First-principles data

| Crystal | Symmetry | Case | Theory | Remark | Result |
|---|---|---|---|---|---|
| Ca3Al3Sn2NbO14 | P321 | - | LDA | - | harmonic average of the effective mass of holes over crystal directions 3.144 mₑ |
| CaNa2I4 | C2/m | - | EV93 | doubtful | harmonic average of the effective mass of holes over crystal directions 1.101 mₑ |
| K2NaTa3O9 | P-3m1 | - | PBEsol | doubtful | harmonic average of the effective mass of holes over crystal directions 1.500 mₑ |
| Bi2SO5 | P1 | at 7.5 GPa | rMS-RPBEl | - | harmonic average of the effective mass of holes over crystal directions 1.427 mₑ |
| Ta3NbSn2Se12 | P1 | - | r2SCAN | doubtful: the gap is so narrow that the bands may be inverted | harmonic average of the effective mass of holes over crystal directions 0.310 mₑ |
| Hf3ZrO8 | I-42m | +1% biaxial strain in the (001) plane | r2SCAN | doubtful | harmonic average of the effective mass of holes over crystal directions 1.544 mₑ |
| Cd2Sn2SiO8 | C2/m | at 5 GPa | PBEsol | doubtful | harmonic average of the effective mass of holes over crystal directions 1.643 mₑ |
| C2As2O6S2 | C2/c | at 6 GPa | rVV10 | - | harmonic average of the effective mass of holes over crystal directions 0.742 mₑ |
| C14H12O8S4 | P-1 | +0.5% uniaxial strain along [001] | r2SCAN+D3(BJ) | - | harmonic average of the effective mass of holes over crystal directions 2.200 mₑ |
| YLuH2O2S2 | Pm | +2.4% biaxial strain in the (001) plane | PBEsol | - | harmonic average of the effective mass of holes over crystal directions 1.066 mₑ; median photon energy of the optical transitions 6.387 eV; E_strain 6.880 meV per atom; average in-plane stress (tensile positive) 3.266 GPa |
| Li4HF3 | Pm-3m | -1.5% uniaxial strain along [111] | PBEsol | - | harmonic average of the effective mass of holes over crystal directions 1.930 mₑ; E_strain 0.759 meV per atom; uniaxial stress (+ tensile, − compressive) -1.987 GPa |
| KYNiCl6 | P312 | - | PBEsol | doubtful | harmonic average of the effective mass of holes over crystal directions 4.727 mₑ |
| C7H7NO2S4 | P21/c | - | rVV10 | doubtful | harmonic average of the effective mass of holes over crystal directions 4.384 mₑ |
| Lu2SSe2 | Immm | - | TASK | - | harmonic average of the effective mass of holes over crystal directions 0.436 mₑ |
| InAl2P3 | C2/m | - | PBEsol | doubtful | harmonic average of the effective mass of holes over crystal directions 0.330 mₑ |
| C6H6BFO2 | P21/c | - | r2SCAN | - | harmonic average of the effective mass of holes over crystal directions 3.806 mₑ |